First-principles data

compound, space group, case, theory, remark, result
Co5Pt2Cu, P3m1, "+1.5% biaxial strain in the (0001) plane, other dimensions held", DFT (LDA), -, magnetic moment per atom 1.1 μB per atom
Fe3Pt2Ni, P4/mmm, on the lattice of Fe3Co2Ni, WC, -, electronic density of states near the Fermi level (within about 0.2 eV) 1.261 states/eV per atom; spin polarization near E_F -33.25 %; max. atomic spin moment m_s 2.587 Bohr magnetons
VTaO4, Cmc21, at 5 GPa, LDA+U, -, theoretical VBM–CBM gap 1.6 eV
ordered Ga0.5Al1.5S3, R3, -, DFT-PBE, -, a 6.107 angstrom; c lattice constant 16.54 angstrom; ρ 3.199 g/cm³; mean nearest-neighbour (NN) spacing 2.395 angstrom; minimum first-shell coordination distance d_min of S 2.386 angstrom; longest center-to-vertex distance in the S coordination polyhedron 2.579 angstrom
CPb3, P-4m2, +2% biaxial strain in the (001) plane, DFT-PBEsol, -, strain perpendicular to the (001) plane -1.586 %
SrPd2Sb2, P4/nmm, on the lattice of LaPd2Sb2, DFT-PBE, -, electronic density of states near the Fermi level (within about 0.2 eV) 0.469 states/eV per atom
OsRuB4, Pmm2, "+2% biaxial strain in the (001) plane, other dimensions held", rev-vdW-DF2, -, electronic density of states near the Fermi level (within about 0.2 eV) 0.218 states/eV per atom
HfZr2TaMo2, Imm2, -1.5% biaxial strain in the (001) plane, DFT-PBEsol, -, atomic volume 19 A^3/atom
MoNiCuAl, Pmmm, +0.5% biaxial strain in the (001) plane, DFT-PBEsol, -, "electronic density of states near the Fermi level (within about 0.2 eV) 1.045 states/eV per atom; average electron speed at the Fermi level 2.527 10⁵ m/s; strain energy E_s 0.496 meV per atom; average in-plane normal stress (+ tensile, − compressive) 1.104 GPa"
HfTiO4, P21, +1% uniaxial strain along [100], SCAN, doubtful, harmonic mean of the directional hole effective masses 2.824 m_e
Li2SbTaO6, R3, -, DFT (LDA), -, atomic volume 11 A^3/atom
MgZnGe2O6, R3, -, rigid-ion Morse (force field), -, polycrystalline shear modulus in the Voigt-Reuss-Hill approximation 89.70 GPa; Young's modulus (Voigt–Reuss–Hill average) 232.4 GPa; elastic tensor component C11 383.4 GPa; elastic tensor component C12 147.9 GPa; elastic tensor component C13 88.80 GPa; elastic tensor component C33 309.1 GPa